Crystal & Space group & experiment & Theory & Result \\
\hline
tetragonal LaFe₂P₂ & I4/mmm & - & DFT (r2SCAN) & crystallographic density Dx 6.14 g cm⁻³; energy relative to competing phases 7 meV/atom; E_coh 4.92 eV atom⁻¹; DOS at EF 0.43 per eV per atom \\
hexagonal NaCo₂AuO₄ & P6̄m2 & - & r2SCAN+U & crystallographic density Dx 8.15 g cm⁻³; energy relative to competing phases 31 meV/atom \\
Li7Ba2Pd & R3m & - & DFT (r2SCAN) & crystallographic density Dx 2.54 g cm⁻³; energy relative to competing phases 40 meV/atom; E_coh 2.02 eV atom⁻¹; DOS at EF 0.54 per eV per atom \\
hexagonal Zr₂PN & P6₃/mmc & - & DFT (r2SCAN) & crystallographic density Dx 6.23 g cm⁻³; energy relative to competing phases 94 meV/atom; DOS at EF 0.15 per eV per atom \\
monoclinic Ca₂WO₅ & C2/c & - & DFT (r2SCAN) & crystallographic density Dx 5.78 g cm⁻³; E_coh 6.25 eV atom⁻¹ \\
hexagonal Li₃Pt₂BC & P6̄m2 & - & r2SCAN+rVV10 & crystallographic density Dx 9.46 g cm⁻³; energy relative to competing phases -1 meV/atom; E_coh 4.98 eV atom⁻¹; DOS at EF 0.18 per eV per atom \\
SnGe2Te3 & P3m1 & - & rev-vdW-DF2 & crystallographic density Dx 6.15 g cm⁻³; energy relative to competing phases 13 meV/atom \\
orthorhombic SrZnO₂ & Pnma & - & DFT (r2SCAN) & crystallographic density Dx 5.59 g cm⁻³; E_coh 4.56 eV atom⁻¹ \\
cubic La₃Cd₂C & P4₁32 & - & DFT (r2SCAN) & crystallographic density Dx 6.98 g cm⁻³; energy relative to competing phases 93 meV/atom; E_coh 3.84 eV atom⁻¹; DOS at EF 0.70 per eV per atom \\
triclinic Ag₂HgI₃Cl & P1 & - & DFT (r2SCAN) & crystallographic density Dx 5.48 g cm⁻³; energy relative to competing phases 15 meV/atom; E_coh 2.03 eV atom⁻¹ \\
monoclinic TeI & Cm & TeI (β, C2/m): density 5.56 g/cm³ (single crystal) & optB86b-vdW & crystallographic density Dx 5.74 g cm⁻³ \\
trigonal LiLu₂O₂N & P3̄m1 & - & DFT (r2SCAN) & crystallographic density Dx 9.19 g cm⁻³; energy relative to competing phases 55 meV/atom; E_coh 6.21 eV atom⁻¹ \\
orthorhombic SbSeBr & Pnma & density 5.57 g/cm³ (298 K, X-ray) & r2SCAN+rVV10 & crystallographic density Dx 5.37 g cm⁻³; energy relative to competing phases -38 meV/atom; E_coh 2.82 eV atom⁻¹ \\
ZnAu2Br4 & Ima2 & - & DFT (r2SCAN) & crystallographic density Dx 5.83 g cm⁻³; energy relative to competing phases 52 meV/atom; E_coh 2.44 eV atom⁻¹ \\
tetragonal Ba₄HgGa & P4/mmm & - & DFT (r2SCAN) & crystallographic density Dx 5.04 g cm⁻³; energy relative to competing phases 5 meV/atom; E_coh 2.29 eV atom⁻¹; DOS at EF 0.70 per eV per atom \\
orthorhombic CsLiTiSe₃ & Cmc2₁ & - & r2SCAN+rVV10 & crystallographic density Dx 4.49 g cm⁻³; energy relative to competing phases 63 meV/atom; E_coh 3.97 eV atom⁻¹ \\